Computed values

amorphous InGaZnO4 of low density (4.75 g/cm³), Ga atom (bonded to 4 O; 2.12 Å from the defect) at an O vacancy (charge +2; the missing O was bonded to 2 In, 1 Ga and 1 Zn; nearest metals Ga at 2.1 Å, In at 2.2 Å, In at 2.7 Å, Zn at 2.9 Å and Ga at 3.1 Å) by r2SCAN (remark: not checked against measurements; a learned potential made the glass; includes a lasting rearrangement of the glass; without the cell's charged background, about 0.2 eV higher per unit of positive charge; with the core hole its sign may differ) -> initial-state Ga 1s binding-energy shift (relative to its element's mean in the defect-free film) 0.27 eV, initial-state Ga 1s binding-energy shift (relative to the same atom without the defect) 0.06 eV
amorphous form of Ga$_{2}$O$_{3}$, Ga atom (bonded to 5 O; 3.42 Å from the defect) at an O vacancy holding one H (charge -1; as H on metal; the missing O was bonded to 3 Ga; nearest metals Ga at 1.6 Å, Ga at 1.6 Å, Ga at 2.1 Å, Ga at 3.3 Å and Ga at 3.4 Å) by r2SCAN (remark: not checked against measurements; a learned potential made the glass; metals trap two of the electrons, and in HSE06 such forms are almost never as stable as charge +1; without the cell's charged background, about 0.2 eV higher per unit of positive charge; with the core hole its sign may differ) -> initial-state Ga 1s binding-energy shift (relative to its element's mean in the defect-free film) -0.20 eV, initial-state Ga 1s binding-energy shift (relative to the same atom without the defect) -0.03 eV